DFT results

a-InGaZnO (In:Ga:Zn = 1:4:1), O atom (bonded to 2 Ga and 1 Zn; to 1 In and 2 Ga without the defect; 2.58 Å from the defect) at an O vacancy (charge +2; the missing O was bonded to 2 Ga and 1 Zn; nearest metals Zn at 2.0 Å, Ga at 2.3 Å, Ga at 2.6 Å, In at 3.0 Å and Ga at 3.7 Å) by HSE06 on r2SCAN geometries (remark: such values missed their lab check; a learned potential made the glass; includes a lasting rearrangement of the glass) -> nuclear quadrupole coupling constant C_Q of ¹⁷O 5.62 MHz
amorphous indium gallium oxide with an atomic In:Ga ratio of 1:5, O atom (bonded to 3 Ga; 2.53 Å from the defect) at an O vacancy holding one H (charge -1; as H on metal; the missing O was bonded to 3 Ga; nearest metals Ga at 1.6 Å, Ga at 1.8 Å, Ga at 2.5 Å, Ga at 3.4 Å and Ga at 3.6 Å) by HSE06 on r2SCAN geometries (remark: such values missed their lab check; a learned potential made the glass; metals trap two of the electrons, and in HSE06 such forms are almost never as stable as charge +1) -> nuclear quadrupole coupling constant C_Q of ¹⁷O 5.90 MHz
a-InGaZnO (In:Ga:Zn = 1:3:6), O atom (bonded to 1 In and 2 Zn at 1.93 to 2.00 Å), sample 8, generated by quenching, no defect introduced by r2SCAN with semicore states (remark: such values missed their lab check; a learned potential made the glass) -> nuclear quadrupole coupling constant C_Q of ¹⁷O 4.96 MHz
amorphous In-Ga-Zn oxide (In:Ga:Zn = 2:3:1), O atom (bonded to 2 In, 1 Ga and 1 Zn; 3.38 Å from the defect) at interstitial H (charge +1; as a hydroxyl; nearest metals Ga at 2.6 Å, Zn at 2.6 Å, In at 2.7 Å, In at 2.7 Å and In at 2.7 Å) by r2SCAN meta-GGA (remark: such values missed their lab check; a learned potential made the glass; the structure isn't a minimum in HSE06; includes a lasting rearrangement of the glass) -> nuclear quadrupole coupling constant C_Q of ¹⁷O 3.26 MHz, η (EFG) 0.34
amorphous In-Ga oxide (In:Ga = 2:1), O atom (bonded to 2 In and 1 Ga; 3.76 Å from the defect) at interstitial H (charge -1; as H on metal; nearest metals In at 1.8 Å, In at 1.8 Å, Ga at 3.0 Å, Ga at 3.1 Å and In at 3.3 Å) by HSE06 on r2SCAN geometries (remark: such values missed their lab check; a learned potential made the glass; usually not the lowest form at this charge) -> nuclear quadrupole coupling constant C_Q of ¹⁷O 3.12 MHz
amorphous Ga-Zn oxide (Ga:Zn = 1:1), O atom (bonded to 1 Ga and 2 Zn; 3.98 Å from the defect) at an O vacancy (charge +2; the missing O was bonded to 2 Ga and 1 Zn; nearest metals Ga at 3.0 Å, Zn at 3.0 Å, Ga at 3.0 Å, Ga at 3.0 Å and Ga at 3.7 Å) by r2SCAN meta-GGA (remark: such values missed their lab check; a learned potential made the glass; includes a lasting rearrangement of the glass) -> nuclear quadrupole coupling constant C_Q of ¹⁷O 4.58 MHz, η (EFG) 0.01
amorphous indium zinc oxide with an atomic In:Zn ratio of 2:1, O atom (bonded to 4 Zn at 1.94 to 2.01 Å), sample 3, generated by quenching, no defect introduced by LAK on r2SCAN geometries (remark: such values missed their lab check; a learned potential made the glass) -> nuclear quadrupole coupling constant C_Q of ¹⁷O -1.90 MHz
amorphous gallium zinc oxide with an atomic Ga:Zn ratio of 1:2, O atom (bonded to 2 Ga and 1 Zn; 3.81 Å from the defect) at an O vacancy (charge +2; the missing O was bonded to 1 Ga and 2 Zn; nearest metals Zn at 2.1 Å, Zn at 2.1 Å, Ga at 2.5 Å, Zn at 2.9 Å and Zn at 3.3 Å) by r2SCAN meta-GGA (remark: such values missed their lab check; a learned potential made the glass; includes a lasting rearrangement of the glass) -> nuclear quadrupole coupling constant C_Q of ¹⁷O 5.56 MHz, η (EFG) 0.22